- orthorhombic TiPS [Immm, no. 71]: HSE06 computed band gap 0.0 eV
- orthorhombic CsAuSe [Cmcm, no. 63]: r2SCAN+rVV10 computed band gap 2.0 eV
- K4Ac3PuS8 [R-3m]: HSE06 computed band gap 2.8 eV
- Rb2MgHgF6 [Fm-3m]: r²SCAN computed band gap 3.8 eV
- tetragonal Fr3Ca2I2Br5 [I4/mmm, no. 139]: HSE06 computed band gap 5.1 eV
- orthorhombic BaSc2S4 [Cmcm, no. 63]: r²SCAN computed band gap 1.2 eV
- monoclinic dimagnesium tricarbide [C2/m, no. 12]: GW (G0W0 from r2SCAN) computed band gap 2.8 eV
- breathing pyrochlore CuInCr4Se8: HSE06 computed band gap 0.6 eV
- monoclinic Y6CO2N2 [C2/m, no. 12]: HSE06 computed band gap 0.0 eV
- Zn3Mn2Ta6O20 [P1]: HSE06 computed band gap 3.0 eV
- rhombohedral Eu6TaO12 [R-3, no. 148]: HSE06 computed band gap 0.0 eV
- monoclinic K2PbNpCl8 [P2/m, no. 10]: r2SCAN+rVV10 computed band gap 1.0 eV